First-principles data

SrCl2 in P-3m1 / PET-OMAD-S+D3(BJ) (machine-learned potential) / energy relative to the P63/mmc structure -23.26 meV/atom
Cu-Ag compound Cu<sub>2</sub>Ag in I4/mmm, no. 139 / vdW-DF2 (remark: doubtful: it includes the strain energy of another functional's geometry) / energy relative to the P63/mmc structure -85.46 meV/atom